First-principles data

## TiAlN2 (I41/amd), Os migration by the vacancy mechanism, an ordered alloy, on N's site, paired with a vacancy of N
r2SCAN meta-GGA results
remark: not checked against measurements
solute-vacancy binding energy (positive if they attract): 1.41 eV

## tetragonal Al3 Nb1 (I4/mmm, No. 139), Y diffusion via vacancies, substitutional on the Al site, paired with V_Al
RPBE on r²SCAN geometries results
remark: not checked against measurements
solute-vacancy binding energy (positive if they attract): 0.30 eV

## TiSi2 (Fddd), Sb migration by the vacancy mechanism, on Si's site, paired with a vacancy of Si, axes a < b < c
r2SCAN meta-GGA results
remark: not checked against measurements
solute-vacancy binding energy (positive if they attract): 0.51 eV

## NiAl (Pm-3m), K migration by the vacancy mechanism, on Al's site, paired with a vacancy of Al
RPBE on r²SCAN geometries results
remark: not checked against measurements; in the lowest pair an atom of Ni has filled the Al vacancy and left its own site empty
solute-vacancy binding energy (positive if they attract): 0.98 eV